First-principles data

Within rev-vdW-DF2, cyclo[C(CH)CHCHCHCH] on the Ni termination of δ-Ni2Si(100) (cell axes b < a < c) (remark: this method missed its lab check) is found to have a formation energy (against CH4(g) and H2(g)) of 6.05 eV. F on O's site in amorphous In-Ga-Zn oxide (In:Ga:Zn = 2:2:1) (mean over sites, Fermi level at the conduction band minimum, against ½F2 and ½O2) was studied in r2SCAN (remark: a learned potential made the glass; not checked against measurements; some sites trap no further electrons), where its formation energy (charge +1) equals -1.19 eV. Within rev-vdW-DF2, CH2C(CH2)NCHC adspecies on the Si termination of NiSi2(111) (remark: this method missed its lab check) is found to have a formation energy (against CH4(g), NH3(g) and H2(g)) of 6.07 eV. Within r2SCAN, molecular O2 at an interstitial site in a-In-Ga-O (In:Ga atomic ratio 1:5) (next to a void, where at charge 0 it settles as triplet-state O2, both O atoms lacking metal bonds, Fermi level at the bottom of the conduction band, O2 gas as the reference state) (remark: a learned potential made the glass; not checked against measurements, and a related check on crystals missed; without dispersion; one site in one model; includes a lasting rearrangement of the glass) is found to have a formation energy (charge -1) of 0.07 eV and a formation energy (charge -2) of -0.35 eV. Within optB88-vdW//rev-vdW-DF2, MoO2(HBr)(NH2)Br adsorbed on Mo/N-terminated β-Mo2N(001) (remark: the same calculation in rev-vdW-DF2 missed its lab check; some starts fell apart, so it may be short-lived) is found to have a formation energy (against Mo(s), HBr(g), NH3(g), H2O(g) and H2(g)) of -6.26 eV. Within r²SCAN+rVV10//rev-vdW-DF2, CHC(O)CF(O)O/Cu(111) (remark: the same calculation in rev-vdW-DF2 missed its lab check) is found to have a formation energy (against CH4(g), H2O(g), HF(g) and H2(g)) of 6.95 eV. Within rev-vdW-DF2, cyclo[CH(SiH2)CHCHCHCH] adsorbed on Si-terminated tetragonal MoSi2(112) (remark: this method missed its lab check; the surface itself rearranges; some starts fell apart, so it may be short-lived) is found to have a formation energy (against SiH4(g), CH4(g) and H2(g)) of 4.03 eV. Within r²SCAN+rVV10//rev-vdW-DF2, ZrI2 adsorbed on Si-terminated ZrSi2(021) (axes c < a < b) (remark: the same calculation in rev-vdW-DF2 missed its lab check) is found to have a formation energy (against Zr(s), HI(g) and H2(g)) of -4.98 eV. a CH3C(C)CH3 adsorbate on γ-phase TiAl(110) with Al termination was studied in RPBE//rev-vdW-DF2 (remark: the same calculation in rev-vdW-DF2 missed its lab check), where its formation energy (against CH4(g) and H2(g)) equals 4.41 eV. Ni(CH3N(CH3)CH2C(CH3)O) adspecies on the (111) surface of Ni/Si-terminated NiSi was studied in optB88-vdW//rev-vdW-DF2 (remark: the same calculation in rev-vdW-DF2 missed its lab check), where its formation energy (against Ni(s), CH4(g), H2O(g), NH3(g) and H2(g)) equals 2.36 eV. Within HSE06 (relaxed in HSE06), self-trapped holes (a peroxide at charge +2) in amorphous In2O3 (on atoms within a few Å of an O site at the top of the valence band, originally bonded to In at 2.06 Å, In at 2.15 Å, In at 2.17 Å, Fermi level at the conduction band minimum, against the perfect film) (remark: a learned potential made the glass; not checked against measurements, and a related check on crystals missed; one site in one model) is found to have a formation energy (charge +2) of 1.86 eV and a formation energy (charge +1) of 1.24 eV. Within r²SCAN+rVV10//rev-vdW-DF2, P2 adsorbed on Si-terminated NbSi2(10-12) (remark: the same calculation in rev-vdW-DF2 missed its lab check; the surface itself rearranges) is found to have a formation energy (against PH3(g) and H2(g)) of -2.76 eV. Al(C2H5)3Cl adsorbed on Al/Sc-terminated Al3Sc(111) was studied in optB88-vdW//rev-vdW-DF2 (remark: the same calculation in rev-vdW-DF2 missed its lab check), where its formation energy (against Al(s), CH4(g), HCl(g) and H2(g)) equals 1.29 eV. Within HSE06 (relaxed in HSE06), a substitutional chlorine impurity (Cl_O) in amorphous In-Ga-Zn-O of composition In:Ga:Zn = 3:2:1 (O site coordinated by one Ga (1.88 Å), one Zn (1.98 Å) and two In (2.36, 2.58 Å) in the pristine host, Fermi level at CBM, relative to ½Cl2 and ½O2) (remark: a learned potential made the glass; not checked against measurements; one site in one model) is found to have a formation energy (charge +1) of 1.32 eV. Within HSE06, an As vacancy near the Al2O3/cation-terminated In0.5Ga0.5As(001) interface (7.9 Å into the In0.5Ga0.5As from interface 2, the lower cation-terminated (001) face of In0.5Ga0.5As against Al2O3, at a site bonded to 2 Ga + 2 In, Fermi level at the VBM of In0.5Ga0.5As, against grey As) (remark: one site in one model; the defect moves or rebonds away from this site; not converged with the cell's size; not checked against measurements) is found to have a formation energy (charge -3) of 5.71 eV. star-C4 adsorbed on Ru/Si-terminated CsCl-type RuSi(110) (star-C4: three bare carbon atoms around a fourth) was studied in RPBE//rev-vdW-DF2 (remark: the same calculation in rev-vdW-DF2 missed its lab check), where its formation energy (against CH4(g) and H2(g)) equals 9.91 eV.